1. ScPd2 (Immm): r2SCAN bulk modulus B 134 GPa
2. Mn6FeCuGe (Pmn2_1): r2SCAN ΔEf -0.01 eV atom⁻¹
3. Na5Li4Bi5S12 (P3m1): r2SCAN+rVV10 D_calc 4.57 g/cc, decomposition energy ΔEd (compound minus competing phases) 50 meV per atom, energy of cohesion 3.36 eV atom⁻¹, density of states at the Fermi level 0.08 per eV per atom
4. YPt4Al4 (R-3m): r2SCAN D_calc 10.24 g/cc, energy of cohesion 5.67 eV atom⁻¹, density of states at the Fermi level 0.507 per eV per atom